Calculations on the recoil ejection of F from the surface of fluorinated α-Al2O3(0001) slab with 15.3 nm⁻² bridging F (kick 25° from the outward normal at a random open azimuth to the outermost F, which has 2 F-Al bonds to the surface, 1.37 nm² cell at 0 K, single trajectory after a 9.549 eV recoil) with r2SCAN molecular dynamics yield a restoring force on F at 67.68 fs of 0.28 eV/Å.
With r2SCAN molecular dynamics, we obtain for the recoil ejection of F from the surface of F-dosed single-layer MoS2, 2.9 F per nm² (single trajectory, topmost F bonded to 1 surface Mo atom and given 5.591 eV of kinetic energy along the outward normal, 1.40 nm² supercell, T = 0 K) a restoring force on F at 7.44 fs of 3.35 eV/Å, a restoring force on F at 16.35 fs of 2.66 eV/Å, a restoring force on F at 27.52 fs of 1.46 eV/Å, a restoring force on F at 41.04 fs of 0.59 eV/Å and a restoring force on F at 56.3 fs of 0.29 eV/Å.